DFT results

crystal, symmetry, case, functional, "product ρλ of resistivity and mean free path (constant mean free path, along a) [×10⁻¹⁶ Ω m²]", "product ρλ of resistivity and mean free path (constant mean free path, along b) [×10⁻¹⁶ Ω m²]", "product ρλ of resistivity and mean free path (constant mean free path, along c) [×10⁻¹⁶ Ω m²]", "product ρλ of resistivity and mean free path (constant mean free path, from the conductivity's mean over directions) [×10⁻¹⁶ Ω m²]"
orthorhombic BaPdAs2, Cmcm, r2SCAN-optimized geometry with lattice parameters c < a < b, GGA-PBEsol, 21.0, 63.0, 15.8, 23.7